Calculated properties

formation of 2 SiH3* from Si2H6* on Mo(110) at a precoverage of 2.9 (CH3)3CN nm⁻², 1.75 nm² cell by optB88-vdW//rev-vdW-DF2 (remark: not checked against measurements; it may split as it lands; an adsorbed state may be short-lived) → ΔE of reaction with adsorbates at infinite separation -3.23 eV
the gas-phase abstraction RhCl(CO)2 + SiH3 → Rh(CO)2 + SiH3Cl by ωB97M-V//ωB97X-D3(BJ) (remark: this method missed its lab check on activation energies; the saddle lies below the separated products) → enthalpy of the doublet transition state relative to the separated reactants at 298 K -148.0 kJ/mol
system of two uncharged Co atoms in free space, lowest electronic state found, relative to the separate atoms by scalar-relativistic r²SCAN (remark: not checked against measurements; r2SCAN's free Co atom has a configuration that isn't the lowest in CCSD(T)) → potential energy of interaction with the atoms 0.8 Å apart 184.9 eV, potential energy of interaction with the atoms 0.9 Å apart 108.0 eV, potential energy of interaction with the atoms 1 Å apart 63.42 eV, potential energy of interaction with the atoms 1.1 Å apart 36.62 eV, potential energy of interaction with the atoms 1.2 Å apart 21.01 eV, potential energy of interaction with the atoms 1.3 Å apart 11.67 eV
splitting of adsorbed SiF2 into adsorbed SiF and one fluorine adatom on the silicon-terminated (10-11) plane of hexagonal MoSi2 by harmonic transition-state theory on optB88-vdW//rev-vdW-DF2 (remark: the same calculation in rev-vdW-DF2 missed its lab check on barriers) → base-10 logarithm of the forward reaction rate constant in s⁻¹ at 200 °C 8.0, base-10 logarithm of the forward reaction rate constant in s⁻¹ at 300 °C 8.7, base-10 logarithm of the forward reaction rate constant in s⁻¹ at 400 °C 9.2, log10 k_b (s⁻¹ per site, unit coverages) at 300 °C 9.9, base-10 logarithm of the reactive sticking coefficient at 300 °C 0.0
Ge–Si oxidation by H2O2(aq) in SiGe modeled as the Ge(SiH3)(OH)2-SiH3 cluster, 6 further explicit waters, etchant at 1 mol/L, multistep oxidation by ωB97M-V/SMD//B3LYP-D4 (remark: this method missed its lab check; the change with temperature is unreliable; ωB97M-V's barriers for Ge and SiGe are far above those from measured etch rates) → ΔG‡(80 °C, largest rise from reactants or any earlier minimum) 94.0 kJ/mol, common logarithm of the transition-state theory (TST) rate per bond per second in 1 molar etchant at 80 °C -1.0
bare Ru(0001) surface, bis(cyclopentadienyl)ruthenium adsorbed, 1.01 nm² cell by transition-state theory on r²SCAN+rVV10 (remark: crowded by its periodic images; the adsorbed molecule has a nearly broken bond) → Arrhenius desorption activation energy of the intact molecule at 250 °C 2.72 eV, log10 of the pre-exponential for desorption of the adsorbed molecule without reaction, in s⁻¹, at 250 °C 16.7, lg(k_des/s⁻¹), molecular desorption, T = 150 °C -15.7, lg(k_des/s⁻¹), molecular desorption, T = 250 °C -9.5, lg(k_des/s⁻¹), molecular desorption, T = 350 °C -5.3, lg(k_des/s⁻¹), molecular desorption, T = 450 °C -2.3
clean MgO(100) surface, surface Mg atom (bonded to 5 O, and to Cl of the adsorbate; 0.1 Å above the adsorbate-free surface's top heavy atom) beside intact adsorbed MoO2Cl2, coverage 0.71 per nm² by PBEsol ΔSCF on r²SCAN+rVV10 geometries (remark: its lab check passed, but had no case like this; a bond of the surface opens) → Mg 2p3/2 binding energy shift relative to the substrate peak 0.65 eV
PtAl2 (space group #225), off-center substitutional O at the Pt site by r2SCAN (remark: not checked against measurements) → formation energy relative to the most stable O site in the extreme Pt-rich limit, where a native defect has zero formation energy 0.04 eV, formation energy relative to the most stable O site in the extreme Al-rich limit, where a native defect has zero formation energy 0.00 eV, formation energy relative to the most stable O site, at the midpoint of the chemical potential range 0.00 eV
SiO2(101) surface (α-cristobalite) bearing 4.9 OH/nm² as single silanols, reaction O-Zr(C5H5)(NMe2)2* + O3 → O-Zr(C5H5)(NMe2)(NMeCH2-OOOH)* (oxidant's insertion; following O-H* + ZrCp(NMe2)3 → O-Zr(C5H5)(NMe2)2* + HNMe2; the grafted Zr is bonded to one O of the surface), 1.63 nm² cell by r²SCAN+rVV10 (remark: not checked against measurements; a lower path may exist; one determinant describes ozone poorly) → E_TS relative to separated reactants -0.60 eV, ΔE‡_rev 1.60 eV
Σ5 (201) twin boundary in B20 CoSi by PBEsol (remark: not checked against measurements) → interfacial energy of the grain boundary 1.504 J m-2
zinc-blende InAs (space group F-43m) by PBEsol (partly with r²SCAN force constants) + Boltzmann transport (3- and 4-phonon scattering) (remark: the host's gap nearly or wholly closes in this functional; only informally compared with measurements) → lattice thermal conductivity at 300 K without isotope scattering 20.9 W m-1 K-1
gas-phase dissociative electron attachment e⁻ + W(O)Me → WO + CH3⁻ by B2GP-PLYP-D3(BJ)//ωB97X-D3(BJ) (remark: not checked against measurements; a ground state's spin is unsure) → E_th (thermochemical, 0 K) 2.68 eV